DFT results

formula, space group, case, theory, remark, result
reaction H2O* + Cl* → HCl* + OH* on the Mo(111) surface, -, -, harmonic transition-state theory on RPBE//rev-vdW-DF2, "freeing the products takes more than this barrier; a lower minimum lies just before the saddle; only an estimate, as no saddle converged; a reactant or product has no intact minimum", log10 of the forward rate constant in site⁻¹ s⁻¹ at 200 °C and unit coverages 0.9; log10 of the forward rate constant in site⁻¹ s⁻¹ at 300 °C and unit coverages 3.1; log10 of the forward rate constant in site⁻¹ s⁻¹ at 400 °C and unit coverages 4.7
a-SiO2 (4.1 OH/nm²), -, "reaction O-H* + Mo(C6H6)2 → O-Mo(C6H6)(C6H6·H)* at a full inhibitor layer of (dimethylamino)trimethylsilane (bound by SiMe3(NMe2) + H* → SiC3H9* + C2H7N; 2.8 per nm²), less one molecule per cell,, 1.45 nm² surface unit cell", rev-vdW-DF2//r2SCAN+rVV10, not checked against measurements; one patch of a glass that a learned potential made; the slab has a lower form, E_a from the adsorbed state 2.21 eV
non-crystalline In–Ga–Zn oxide with [In]:[Ga]:[Zn] = 3:2:1, -, "O atom (bonded to 3 Ga; 2.90 Å from the defect) at an O vacancy (charge +2; the missing O was bonded to 2 In and 1 Ga; nearest metals In at 2.0 Å, In at 2.4 Å, Ga at 2.6 Å, Ga at 3.0 Å and Ga at 3.4 Å)", r²SCAN, such values missed their lab check; a learned potential made the glass, C_Q(¹⁷O) 4.41 MHz; EFG tensor asymmetry 0.37
wurtzite GaN, P63mc, "Sr on Ga's site, charge -1", r²SCAN, -, Sr displacement from the ideal lattice site 0.01 Å
a-Al2O3 (7.2 OH/nm²), -, "reaction [C2H5O]* + MoF6 → F* + [C2H5O]MoF5 at a full inhibitor layer of ethanol (bound by EtOH + OH* → C2H5O* + H2O; 5.4 per nm²), less one molecule per cell,, 1.11 nm² surface unit cell", HSE06-D3(BJ)//r2SCAN+rVV10, "not checked against measurements; from a constrained structure, not a true saddle; one patch of a glass that a learned potential made; the slab has a lower form", "transition-state level, with the zero of energy at the separated reactants -0.27 eV; E_a from the adsorbed state 0.33 eV"
pristine ruthenium (0001) substrate, -, "Si atom (in ClSi; bonded to Cl, and to 3 Ru of the surface) of reacted SiCl2 (split into ClSi (on Ru) and Cl (on Ru)), adsorbate coverage of 0.99 per nm²", RPBE ΔSCF on r2SCAN+rVV10 geometries, not checked against measurements; other products may be lower, "ΔBE(Si 2p3/2) vs. Si bonded to 2 Cl in gas-phase SiCl2, after adding the work function Φ of the adsorbate-free surface -4.81 eV"
clean Si(001)-2×1, -, "band of the symmetric Si-H stretch of SiH2 bonded to two Ge (one mode per cell) at the reacting site after the step SiH2(g) → SiH2* (at neighbouring atoms of two dimers in one row (bare Ge and bare Ge)), 2.4 nm² cell", PBEsol, the product may have lower forms, ν̃_harm 2077 cm-1
gas-phase reaction SbH2 → SbH + H, -, -, a collision-limit estimate on r2SCAN-D4//PBE0-D3(BJ), not checked against measurements, log10 of an upper bound on the high-pressure rate constant in s⁻¹ at 200 °C -12.9; log10 of an upper bound on the high-pressure rate constant in s⁻¹ at 300 °C -8.0; log10 of an upper bound on the high-pressure rate constant in s⁻¹ at 400 °C -4.4
"substrate-free ZrO2 film with a thickness of 6 cation layers, cut parallel to the (001) plane of the polar Pca21 crystal", -, "polar direction [001], HCl taken up on top and bottom (1 each per 27 Å² cell), faces identified by the polarization of the freshly cut slab", r2SCAN+rVV10, "not checked against measurements; the film left that phase as it relaxed, and what it became depends on the search", "effective coordination number (ECN) in cation layer 1, counting from the positively polarised face 5.4; effective coordination number (ECN) in cation layer 2, counting from the positively polarised face 6.4; effective coordination number (ECN) in cation layer 3, counting from the positively polarised face 6.3; effective coordination number (ECN) in cation layer 4, counting from the positively polarised face 6.3; effective coordination number (ECN) in cation layer 5, counting from the positively polarised face 6.4; effective coordination number (ECN) in cation layer 6, counting from the positively polarised face 5.7"
reaction Nb(CH3O)5(g) + Si2Cl6(g) + 1/2 H2(g) → NbSi2(s) + 5 HCHO(g) + 6 HCl(g), -, -, RPBE//rev-vdW-DF2, "this method missed its lab check, putting depositions too far uphill", "reaction energy from total electronic energies 10.49 eV; Gibbs reaction energy at 200 °C, all gases at 1 bar each 3.86 eV; Gibbs reaction energy at 300 °C, all gases at 1 bar each 2.69 eV; Gibbs reaction energy at 400 °C, all gases at 1 bar each 1.53 eV"
clean (001)-oriented C54 TiSi2 surface, -, "Hf atom (bonded to 4 N, and to 2 Si of the surface) of intact adsorbed Hf(NMe2)4, adsorbate coverage of 0.64 per nm²", r2SCAN+rVV10, "the thin slab distorts; the surface is metastable, as it has a lower form", Hf-N bond length (min) 2.06 Å; longest Hf–N bond 2.35 Å; shortest adsorbate–surface Hf–Si distance 2.85 Å; distance from Hf to the farthest surface Si atom bonded to it 2.86 Å; height above the topmost non-hydrogen atom of the adsorbate-free surface 2.5 Å
an intermediate of the gas-phase ligand exchange Pt(MeCp)(CH3)3 + AlCl3 → Pt(CH3)3Cl + Al(MeCp)Cl2, -, "singlet, with both the old and the new bonds", PBE0-D3(BJ)//ωB97X-D3(BJ), not checked against measurements, enthalpy relative to the separated reactants at 298 K -97.4 kJ/mol
bare RuAl (110) substrate, -, "surface Ru atom (bonded to 6 Al and 4 Ru, and to S of the adsorbate; 0.1 Å above the adsorbate-free surface's top heavy atom; one of 2 alike) beside intact adsorbed BuSH, adsorbate coverage of 1.00 per nm²", PBEsol ΔSCF on r2SCAN+rVV10 geometries, "its lab check passed, but had no case like this; its calibration, in a metal, may not carry over; at best metastable, as a reacted form is lower", binding energy E_b of the ruthenium 3d5/2 level with respect to the Fermi energy after calibration to one experimental line 278.89 eV
B2 ScRh, -, r2SCAN-relaxed structure, HSE06 + Boltzmann transport with a constant mean free path, the same calculation in r2SCAN missed its lab check, apparent carrier density 1/(e·abs(⟨R_H⟩)) at 295 K 3.18 ×10²² cm⁻³; Hall-effect mobility at 295 K per nm of carrier mean free path 0.954 cm²/Vs
F on O's site in amorphous In-Ga-Zn oxide (In:Ga:Zn = 1:1:2), -, "at an O site originally bonded to Ga at 1.90 Å, Zn at 2.08 Å, In at 2.09 Å, Zn at 2.25 Å, Fermi level at the conduction band minimum, against ½F2 and ½O2", r²SCAN, "a learned potential made the glass; not checked against measurements; one site in one model; the ion has left its site, so it's more like an interstitial near a neutral vacancy; includes a lasting rearrangement of the glass", ΔE_f (charge -1) 0.16 eV
the gas-phase dissociative electron attachment e⁻ + Te(vinyl)Cl → TeCl + C2H3⁻, -, -, r2SCAN-D4//ωB97X-D3(BJ), not checked against measurements, thermochemical threshold at 0 K 1.99 eV
TiN(111) with a full monolayer of O at the next-layer N lattice sites and 1/3 ML H bonded to O, -, "reaction O-H* + MoOCl4 → O-MoCl4(OH)*, 0.93 nm² supercell, gas pressure 10 Pa", transition-state theory on rev-vdW-DF2//r2SCAN+rVV10, this method missed its lab check on sticking probabilities; includes a rearrangement of the surface, log10 of the forward rate constant from the adsorbed state (s⁻¹) at 250 °C 8.1
[Co(NH3)2(OH)(H2O)3]⁺ cation in water, -, "octahedral, S = 3/2", B3LYP-D4/C-PCM with 12 explicit outer waters, -, average Co–NH3 bond length 2.158 Å; average Co–OH bond length 2.068 Å; mean cobalt–oxygen distance for inner-sphere water ligands 2.196 Å; number of H-bonds donated by the solute to the outer waters 6; number of H-bonds accepted by the solute from the outer waters 4
IGZO (InGaZnO4), "P2/m, #10", "Ag substituting for Ga (Ag_Ga), Ga and Zn arranged in rows, +1 charge state, total spin 1/2, symmetry close to Cs", r2SCAN on HSE06 geometries, -, combined contribution of all silver atoms to the net spin magnetisation 0.15 electrons; combined contribution of all gallium atoms to the net spin magnetisation -0.01 electrons; combined contribution of all indium atoms to the net spin magnetisation 0.00 electrons; combined contribution of all oxygen atoms to the net spin magnetisation 0.80 electrons; combined contribution of all zinc atoms to the net spin magnetisation 0.06 electrons
a single Cu adatom at a close-packed step of Cu(100), -, -, transition-state theory on PBEsol with r2SCAN+rVV10's prefactor, "the same calculation in r2SCAN+rVV10 missed its lab check on barriers; the prefactor is assumed, and may be tenfold off", step-down rate per path via exchange with a step-edge atom at 25 °C 83 s⁻¹; step-down rate per path via exchange with a step-edge atom at 100 °C 11000 s⁻¹; step-down rate per path via exchange with a step-edge atom at 250 °C 3.1e+06 s⁻¹; step-down rate per path via exchange with a step-edge atom at 400 °C 7e+07 s⁻¹
beta-lithium aluminide, "Fd-3m, #227", "orientation-averaged, single crystal, diffuse surface scattering (p = 0)", PBEsol + a Boltzmann size-effect model, not checked against measurements; its bulk resistivity comes from a calculation that missed its lab check, "ρ(295 K) of a square wire, w = h = 5 nm 97.7 micro-ohm cm; ρ(295 K) of a square wire, w = h = 10 nm 66.1 micro-ohm cm; ρ(295 K) of a square wire, w = h = 20 nm 49.8 micro-ohm cm; ρ(295 K) of a square wire, w = h = 50 nm 39.8 micro-ohm cm"
reaction Rh(cod)(Cp)* → Rh(cyclo[CCHCHCHCH])(cod)* + H* on Rh(111) precovered with 5.7 NH per nm², -, "1.57 nm² cell, cod: 1,5-cyclooctadiene", r2SCAN+rVV10//rev-vdW-DF2, the same calculation in rev-vdW-DF2 missed its lab check on clean surfaces' barriers; the slab's lower magnetic state isn't used, "E_TS − E_IS, with the adsorbed reactant as initial state 0.75 eV"
interstitial N inside the layer in free-standing monolayer ZrNCl (β), -, -, dielectric-dependent range-separated hybrid r2SCAN, a further charge may be stable, upper limit of the stable charge-state range 2 e; most negative thermodynamically stable charge -1 e
single N-for-O substitution in an amorphous oxide with cation composition In:Ga:Zn = 2:2:1, -, averaged across sites, HSE06, "a learned potential made the glass; not checked against measurements, and a related check on crystals missed; a single hole may be bound too weakly", donor level (+/0) below E_c 0.95 eV; acceptor level (0/−) below E_c 0.77 eV; donor level (+/0) above E_v 1.56 eV; acceptor level (0/−) above E_v 1.73 eV